1. ZnCu₂O₃ (space group I-4m2): DFT (PBEsol) bandwidth W of the frontier d manifold 1.59 eV, dominant hopping parameter t for the frontier d bands 0.162 eV, on-site energy spread within the frontier d manifold 0.00 eV
2. NiNaRb₂F₆ (space group I4/mmm), bands: r2scan: r2SCAN meta-GGA bandwidth W of the frontier d manifold 2.45 eV, dominant hopping parameter t for the frontier d bands 0.029 eV, on-site energy spread within the frontier d manifold 2.24 eV
3. BeCuCs₂F₆ (space group P2₁/m), bands: r2scan: r2SCAN meta-GGA bandwidth W of the frontier d manifold 0.57 eV, dominant hopping parameter t for the frontier d bands 0.098 eV, on-site energy spread within the frontier d manifold 0.26 eV
4. cubic perovskite MnTlCl₃: DFT (PBEsol) bandwidth W of the frontier d manifold 2.42 eV, dominant hopping parameter t for the frontier d bands 0.333 eV, on-site energy spread within the frontier d manifold 0.71 eV
5. NaCr2O4 (space group Cmcm): DFT (PBEsol) bandwidth W of the frontier d manifold 2.25 eV, dominant hopping parameter t for the frontier d bands 0.391 eV, on-site energy spread within the frontier d manifold 0.29 eV
6. MoBr₂Cl (space group Fddd), bands: r2scan: r2SCAN meta-GGA bandwidth W of the frontier d manifold 1.17 eV, dominant hopping parameter t for the frontier d bands 0.287 eV, on-site energy spread within the frontier d manifold 0.08 eV
7. AlScMnO₄ (space group R3m), bands: r2scan: r2SCAN meta-GGA bandwidth W of the frontier d manifold 2.35 eV, dominant hopping parameter t for the frontier d bands 0.465 eV, on-site energy spread within the frontier d manifold 1.20 eV
8. CrAlLi₂O₄ (space group R-3m): DFT (PBEsol) bandwidth W of the frontier d manifold 1.92 eV, dominant hopping parameter t for the frontier d bands 0.320 eV, on-site energy spread within the frontier d manifold 0.08 eV
9. CoF₃ (space group C2/c), bands: r2scan: r2SCAN meta-GGA bandwidth W of the frontier d manifold 4.36 eV, dominant hopping parameter t for the frontier d bands 0.426 eV, on-site energy spread within the frontier d manifold 2.68 eV
10. CrTbO₄ (space group P2₁/c), bands: r2scan: r2SCAN meta-GGA bandwidth W of the frontier d manifold 0.63 eV, dominant hopping parameter t for the frontier d bands 0.077 eV, dimensionality of the network of ions linked by large transfer integrals 3, on-site energy spread within the frontier d manifold 0.11 eV
11. VP₂O₇ (space group C2), bands: r2scan: r2SCAN meta-GGA bandwidth W of the frontier d manifold 0.64 eV, dominant hopping parameter t for the frontier d bands 0.105 eV, on-site energy spread within the frontier d manifold 0.23 eV
12. TiIBr₂ (space group Cmcm), bands: r2scan: r2SCAN meta-GGA bandwidth W of the frontier d manifold 1.08 eV, dominant hopping parameter t for the frontier d bands 0.161 eV, on-site energy spread within the frontier d manifold 0.12 eV
13. CrCdF₆ (space group R-3), bands: r2scan: r2SCAN meta-GGA bandwidth W of the frontier d manifold 0.25 eV, dominant hopping parameter t for the frontier d bands 0.027 eV, on-site energy spread within the frontier d manifold 0.03 eV
14. cubic perovskite VRbF₃, bands: r2scan: r2SCAN meta-GGA bandwidth W of the frontier d manifold 1.07 eV, dominant hopping parameter t for the frontier d bands 0.126 eV, on-site energy spread within the frontier d manifold 0.00 eV
15. VO2(M1) (space group P21/c): DFT (PBEsol) bandwidth W of the frontier d manifold 2.64 eV, dominant hopping parameter t for the frontier d bands 0.293 eV, dimensionality of the network of ions linked by large transfer integrals 3, on-site energy spread within the frontier d manifold 0.67 eV
16. TiBr₂Cl (space group Cmcm), bands: r2scan: r2SCAN meta-GGA bandwidth W of the frontier d manifold 1.03 eV, dominant hopping parameter t for the frontier d bands 0.192 eV, dimensionality of the network of ions linked by large transfer integrals 2, on-site energy spread within the frontier d manifold 0.11 eV
17. MnB₂O₄ (space group Pc): DFT (PBEsol) bandwidth W of the frontier d manifold 1.35 eV, dominant hopping parameter t for the frontier d bands 0.200 eV, on-site energy spread within the frontier d manifold 0.82 eV
18. FeF2 (space group P-3m1): DFT (PBEsol) bandwidth W of the frontier d manifold 1.55 eV, dominant hopping parameter t for the frontier d bands 0.132 eV, on-site energy spread within the frontier d manifold 0.80 eV
19. Li4CrF7 (space group F-43m): DFT (PBEsol) bandwidth W of the frontier d manifold 0.11 eV, dominant hopping parameter t for the frontier d bands 0.014 eV, on-site energy spread within the frontier d manifold 0.00 eV
20. NiI2 (space group Fd-3m): DFT (PBEsol) bandwidth W of the frontier d manifold 0.95 eV, dominant hopping parameter t for the frontier d bands 0.079 eV, dimensionality of the network of ions linked by large transfer integrals 3, on-site energy spread within the frontier d manifold 0.00 eV
21. double perovskite WCoBa₂O₆: DFT (PBEsol) bandwidth W of the frontier d manifold 1.88 eV, dominant hopping parameter t for the frontier d bands 0.129 eV, on-site energy spread within the frontier d manifold 0.93 eV
22. TiRbCl₄ (space group Cmcm): DFT (PBEsol) bandwidth W of the frontier d manifold 1.15 eV, dominant hopping parameter t for the frontier d bands 0.147 eV, on-site energy spread within the frontier d manifold 0.08 eV
23. CuHCl₂F (space group Pnma), bands: r2scan: r2SCAN meta-GGA bandwidth W of the frontier d manifold 1.59 eV, dominant hopping parameter t for the frontier d bands 0.163 eV, on-site energy spread within the frontier d manifold 0.00 eV
24. TcTiLaKO₆ (space group P1), bands: pbesol: DFT (PBEsol) bandwidth W of the frontier d manifold 1.63 eV, dominant hopping parameter t for the frontier d bands 0.190 eV, on-site energy spread within the frontier d manifold 0.01 eV